transition-state theory with Eckart tunneling on PW6B95-D3(BJ)//ωB97X-D3(BJ) predicts that the vapor-phase ligand metathesis of SiHCl(CH3)2 with AlH3 giving SiH2ClCH3 and AlH2(CH3) (remark: not checked against measurements) has a log₁₀ of the second-order rate constant (cm³ molecule⁻¹ s⁻¹) in the infinite-pressure limit at 100 °C of -24.4, a log₁₀ of the second-order rate constant (cm³ molecule⁻¹ s⁻¹) in the infinite-pressure limit at 200 °C of -22.2, a log₁₀ of the second-order rate constant (cm³ molecule⁻¹ s⁻¹) in the infinite-pressure limit at 300 °C of -20.8 and a log₁₀ of the second-order rate constant (cm³ molecule⁻¹ s⁻¹) in the infinite-pressure limit at 400 °C of -19.8.